First-principles data

formula	space group	system	functional	remark	result	expt.
CaOS3Y2	Cm	-	r2SCAN meta-GGA	-	harmonic mean of the directional hole effective masses 1.043 m_0	-
AuPdZn	I4mm	(001)-plane biaxial strain: +0.75%	HSE12s	-	density of states within about 0.2 eV of the Fermi energy 0.279 states/eV per atom; mean magnitude of the group velocity on the Fermi surface 10.24 10⁵ m/s; E_strained − E_unstrained 0.503 meV/atom; average of the two in-plane principal stresses (tension taken as positive) 0.686 GPa	-
Al4AsNP2	Cm	-	r2SCAN meta-GGA	doubtful	average electronic part of the relative permittivity 7.736; directionally averaged long-wavelength refractive index 2.781	-
CaScTiPt2	I-4m2	-	SCAN+rVV10	-	formation energy -1.09 eV/atom	-
In2Ni	Fm-3m	(001)-plane biaxial strain: -1%	HSE06 hybrid DFT	-	density of states within about 0.2 eV of the Fermi energy 0.344 states/eV per atom; mean magnitude of the group velocity on the Fermi surface 12.53 10⁵ m/s; E_strained − E_unstrained 2.458 meV/atom; average of the two in-plane principal stresses (tension taken as positive) -2.057 GPa	-
Cr2MoV3W2	I4mm	-	HSE06 hybrid DFT	-	K0 267 GPa	-
Li6SnZr	Amm2	-	PET-OMat-S (machine-learned potential)	without LO-TO splitting	highest-frequency Γ mode without LO–TO splitting 364 cm^-1	-
La4BiSbO4	Cmmm	-	GGA-PBEsol	-	density of states within about 0.4 eV of the Fermi energy 0.173 states/eV per atom; VRH shear modulus G 33.44 GPa; E_VRH 85.99 GPa; maximum zone-centre vibrational frequency of the computational cell 524.6 cm^-1; mixing energy relative to La2BiO2 and La2SbO2 in the I4/mmm structure 0.630 meV/atom; isotropic Poisson ratio (VRH) 0.286	-
NaRhSe2	P-3m1	-	HLE17	doubtful	harmonic mean of the directional hole effective masses 2.092 m_0	-
AuCa4Cu	I422	(001)-plane biaxial strain: +2%	r2SCAN meta-GGA	-	lowest Γ-point phonon frequency excluding acoustic modes (imaginary reported as negative) -49.81 cm^-1	-
HfIn3N3Zr5	Cm	-	r2SCAN+rVV10+SOC	-	volume per atom 17.2 Å³/atom	-
ordered Rb0.5Na0.25Li0.25Br	P4mm	-	r2SCAN meta-GGA	-	electron effective mass 0.39 m_0	-
Al5As2Ga2Sb5	R3m	-	DFT-LDA	-	volume per atom 26.7 Å³/atom	-
La2FeMo3C4	C222	-	DFT-LDA	doubtful: it includes the strain energy of another functional's geometry	formation energy 0.12 eV/atom	-
Ta2V3Re	R-3m	-	r2SCAN meta-GGA	-	volume per atom 15.2 Å³/atom	-
AlCo2Ni2	C2/m	-	EAM (force field)	-	lowest Γ-point phonon frequency excluding acoustic modes (imaginary reported as negative) 156.3 cm^-1	-
AuClSe	P-1	-	DFT-LDA	-	K0 30 GPa	-
HgMg3Te6Zn2	P3m1	-	r2SCAN meta-GGA	without LO-TO splitting	highest-frequency Γ mode without LO–TO splitting 287 cm^-1	-
ScRhPt2	P4/mmm	-1% uniaxial strain along [100]	GGA-PBEsol	-	volume per atom 15.0 Å³/atom	-
ordered Ba2AsBr0.5I0.5	R-3m	-	GGA-PBEsol	without LO-TO splitting	highest-frequency Γ mode without LO–TO splitting 163 cm^-1	-
Ga2SSe2	Imm2	+1% biaxial strain in the (001) plane	r2SCAN meta-GGA	-	distance from sulfur to the furthest atom in its first coordination sphere 2.216 Å; out-of-plane strain normal to (001) -0.880 %	-
α-PbO2-type GeO2	-	-	r2SCAN meta-GGA	-	calculated density 6.346 g cm⁻³; average nearest-neighbour interatomic distance 1.866 Å; length of lattice vector a 4.310 Å; lattice parameter b 5.326 Å; c-axis lattice parameter 4.771 Å; average distance from the Ge site to its 6 nearest neighbors 1.893 Å	GeO2 (tetragonal, P42/mnm): density 6.3 g/cm³
As2Se6Sn3	P-3	-	r2SCAN meta-GGA	-	K0 31 GPa	-
CrNb5	Cmmm	-	r2SCAN meta-GGA	without LO-TO splitting	highest-frequency Γ mode without LO–TO splitting 243 cm^-1	-
Co2HfIn	Fm-3m	-	MS2	-	volume per atom 14.7 Å³/atom	-
C4HfNbV2	P2/m	keeping the HfNbTi2C4 lattice	GGA-PBEsol	-	density of states within about 0.2 eV of the Fermi energy 0.482 states/eV per atom	-
AlDyMgPb2	P3m1	-	N12	-	formation energy -0.02 eV/atom	-
GeMoTi	I4/mmm	-	HSE06 hybrid DFT	-	computed band gap Eg 0.00 eV	-
AuF4Li	I4/mcm	-	DFT-LDA	without LO-TO splitting	highest-frequency Γ mode without LO–TO splitting 582 cm^-1	-
BeSe	P4/nmm	+1% [100] uniaxial strain	rVV10	-	volume per atom 19.0 Å³/atom	-
GaNiPt2	P4/mmm	shear strain of +6.75% between the [001] and [100] directions	r2SCAN meta-GGA	-	average nearest-neighbour interatomic distance 2.571 Å; shortest bond length from Ni to its first coordination sphere 2.571 Å; distance from nickel to the furthest atom in its first coordination sphere 2.755 Å	-
Al2InP3	P6_322	-	HSE06 hybrid DFT	-	density of states within about 0.4 eV of the Fermi energy 0.242 states/eV per atom	-